Computed values

| Compound | Symmetry | Case | Theory | Remark | Result |
|---|---|---|---|---|---|
| Ga2S2Te | I41md | C substituting for Ga, 1 in 16 | PBEsol | doubtful | calculated widest gap in the density of states around EF 0.835 eV |
| La5AlSe8 | I-4 | - | HSE06 | doubtful | calculated widest gap in the density of states around EF 1.072 eV |
| ScGe2TaO8 | I-4m2 | substitutional N on the O site (site 1 of 2), 1 of 32 replaced | DD-PBE0 | - | calculated widest gap in the density of states around EF 3.148 eV; calculated electronic gap between occupied and empty levels 3.148 eV; total magnetic moment per cell 1 μB; maximum spin magnetic moment on a single atom 0.648 μB |
| LaAlSe3 | C2/m | - | DSH | - | calculated widest gap in the density of states around EF 2.330 eV; calculated electronic gap between occupied and empty levels 2.330 eV |
| Al5P3Sb2 | Imm2 | neutral Sb interstitial, 50-atom cell | PBEsol | - | calculated widest gap in the density of states around EF 0.465 eV; calculated electronic gap between occupied and empty levels 0.000 eV |
| Sr3InCrO6 | R-3c | - | evGW0@r2SCAN | not the ground state | calculated widest gap in the density of states around EF 2.946 eV; calculated electronic gap between occupied and empty levels 2.946 eV |
| SnPtS4 | P-3m1 | - | TM | - | calculated widest gap in the density of states around EF 0.579 eV; calculated electronic gap between occupied and empty levels 0.579 eV |
| Li4OsH6 | R-3c | neutral antisite Os on the Li sublattice (6-fold site), 44 atoms per supercell | HSE06 | - | calculated widest gap in the density of states around EF 1.223 eV; calculated electronic gap between occupied and empty levels 0.963 eV; total magnetic moment per cell 1 μB; maximum spin magnetic moment on a single atom 0.630 μB |
| WN2 | Fd-3m | - | LDA | - | calculated widest gap in the density of states around EF 0.680 eV; calculated electronic gap between occupied and empty levels 0.680 eV |
| Mg2HgZn2Se5 | I-4m2 | P substituting for Se (next to 4 Mg), 1 in 25 | HSE06 | - | calculated widest gap in the density of states around EF 1.740 eV; calculated electronic gap between occupied and empty levels 0.000 eV; total magnetic moment per cell 1 μB; maximum spin magnetic moment on a single atom 0.356 μB |
| P2WO8 | C2/m | - | BEEF-vdW | - | calculated widest gap in the density of states around EF 2.218 eV; calculated electronic gap between occupied and empty levels 2.218 eV |
| MgIn2GeN4 | I-42m | substitutional Al on the Mg site, 1 of 5 replaced | HSE06 | - | calculated widest gap in the density of states around EF 1.718 eV; calculated electronic gap between occupied and empty levels 0.000 eV |
| Ga7P6As | Cm | - | RS-DDH | - | calculated widest gap in the density of states around EF 2.029 eV; calculated electronic gap between occupied and empty levels 2.029 eV |
| InGa3Al2N6 | C2 | substitutional O on the N site (site 1 of 3), 1 of 18 replaced | HSE06 | - | calculated widest gap in the density of states around EF 2.764 eV; calculated electronic gap between occupied and empty levels 0.000 eV |
| YAP (YAlO3) | - | - | AM05 | - | calculated widest gap in the density of states around EF 5.563 eV; calculated electronic gap between occupied and empty levels 5.563 eV |
| RbKSn2Bi2 | P3m1 | neutral Rb-on-K antisite, 24-atom cell | PBE0+SOC | - | calculated widest gap in the density of states around EF 0.374 eV; calculated electronic gap between occupied and empty levels 0.374 eV |